At the PET-MAD-S 1.6 (machine-learned potential) level, Y2Sc5GaN8 (space group No. 123) shows a cell volume per atom of 12.0 Å^3/atom.